Simulation summary

C16H24AgKN4O12 (I4/m), mobile electrons by HSE06+SOC (remark: The electrons are so heavy that they may hop rather than move in bands, which the calculation assumes) → Seebeck coefficient α for a doping density of 1e+20/cm³ at 900 K -310 μV/K, Seebeck coefficient α for a doping density of 1e+21/cm³ at 900 K -88 μV/K
BaAl2O7B2 (R32), valence-band holes by HSE06+SOC (remark: The holes are so heavy that they may hop rather than move in bands, which the calculation assumes) → Seebeck coefficient α for a doping density of 1e+18/cm³ at 900 K 863 μV/K, Seebeck coefficient α for a doping density of 1e+19/cm³ at 900 K 664 μV/K, Seebeck coefficient α for a doping density of 1e+20/cm³ at 900 K 466 μV/K, Seebeck coefficient α for a doping density of 1e+21/cm³ at 900 K 267 μV/K
tsumoite (BiTe), valence-band holes by r2SCAN+SOC (remark: The undoped crystal's own electrons and holes change the coefficient by 10 μV/K or more up to 10²⁰ per cm³ at 300 K, up to 10²⁰ at 600 K and up to 10²⁰ at 900 K, and the second set's often at heavier doping and lower temperature too. Those values, of which some even have their sign reversed, hang on the overlap, and on giving electrons and holes the same relaxation time. r2SCAN can close a real gap. HSE06 gives these bands no gap) → Seebeck coefficient α for a doping density of 1e+18/cm³ at 900 K -39 μV/K, Seebeck coefficient α for a doping density of 1e+19/cm³ at 900 K -36 μV/K, Seebeck coefficient α for a doping density of 1e+20/cm³ at 900 K -6 μV/K
MgP4O11 (P2_1/c), valence-band holes by r2SCAN+SOC (remark: The holes are so heavy that they may hop rather than move in bands, which the calculation assumes) → Seebeck coefficient α for a doping density of 1e+18/cm³ at 900 K 793 μV/K, Seebeck coefficient α for a doping density of 1e+19/cm³ at 900 K 594 μV/K, Seebeck coefficient α for a doping density of 1e+20/cm³ at 900 K 395 μV/K, Seebeck coefficient α for a doping density of 1e+21/cm³ at 900 K 191 μV/K